Calculated properties

* Mo₂TaSe₃S₃ (Cm): vdW-DF2 (remark: doubtful: it includes the strain energy of another functional's geometry) ΔH_mix relative to TaMo₂Se₆ (Cm) and TaMo₂S₆ (Cm) 0.252 meV atom⁻¹
* InAgSTe (I2₁2₁2₁), Al-on-In substitution, 1/8 substitution: DFT-r2SCAN lattice constant a 6.062 Å, cell parameter along the b axis 6.324 Å, length of lattice vector c 11.89 Å, ⟨d_NN⟩ (dopant site, 4-fold coordination) 2.454 Å, change in average atomic volume -1.526 %
* Al₃ZnAg₄La₂ (C222): DFT-r2SCAN lattice constant a 6.359 Å, cell parameter along the b axis 6.360 Å, length of lattice vector c 10.54 Å
* AlAgAu₁₄ (P4/mmm), neutral Al-on-Au antisite defect (site 3 of 5), cell size N_atoms = 32: DFT-r2SCAN electronic DOS in a window of about ±0.4 eV centered on the Fermi energy 0.295 states/eV per atom
* ZnSr₂NSb (P2₁/m), In-on-Zn substitution, 1/8 substitution: DFT-r2SCAN substitution energy 1.30 eV
* NaHF2 (Pnnm), neutral H vacancy, 32-atom cell: DFT-r2SCAN total spin magnetic moment of the cell 1 μ_B, maximum atom-resolved spin moment 0.459 μ_B
* Sn₃Ge₇Si₂ (C2), neutral vacant Ge site (site 6 of 6), cell size N_atoms = 36: TM electronic DOS in a window of about ±0.4 eV centered on the Fermi energy 0.199 states/eV per atom
* lithium niobite (NbLiO₂), Co-on-Nb substitution, 5.56% Co-doped: DFT-HSE06 (remark: doubtful) theoretical max. energy gap near E_F 0.820 eV